Computed values

## Σ73 (11 -3 4)[11-2] symmetric tilt grain boundary in bcc W
PBEsol + spin-orbit coupling + Landauer transport results
remark: the same calculation in r2SCAN missed its lab check
specific resistance: 1.79 fΩ m²
mean electron reflection probability: 58.9 %
Landauer conductance per area: 0.3288 ×10¹⁵ S/m²

## Al-Al contact between fcc (111) faces with interfacial F at 8 at/nm², stack order from bottom to top, close-packed directions parallel, twin-related electrodes
r²SCAN + Landauer transport results
remark: this method missed its lab check on sharp joins of pure metals; an idealized interface
specific resistance: 1.90 fΩ m²
mean electron reflection probability: 72.7 %
Landauer conductance per area: 0.3820 ×10¹⁵ S/m²

## Σ31 (7-32)[11-2] symmetric tilt grain boundary in fcc Ir
PBEsol + Landauer transport results
remark: the same calculation in r2SCAN missed its lab check
specific resistance: 0.491 fΩ m²
mean electron reflection probability: 50.1 %
Landauer conductance per area: 1.021 ×10¹⁵ S/m²

## 24.7° [110] asymmetric tilt grain boundary ($\bar{6}$ 6 5)/($\bar{7}$ 7 1) in fcc Cu
PBEsol + Landauer transport results
remark: the same calculation in r2SCAN missed its lab check; a lower structure may exist; may depend on the cell's size; may not be converged
specific resistance: 0.222 fΩ m²
mean electron reflection probability (incident from the (-6 6 5) grain): 18.1 %
mean electron reflection probability (incident from the (-7 7 1) grain): 22.4 %
Landauer conductance per area: 0.9094 ×10¹⁵ S/m²

## the Σ41 (910)[001] symmetric tilt grain boundary in bcc Mo
PBEsol + Landauer transport results
remark: the same calculation in r2SCAN missed its lab check; may depend on the cell's size
specific resistance: 0.359 fΩ m²
mean electron reflection probability: 31.3 %
Landauer conductance per area: 0.8733 ×10¹⁵ S/m²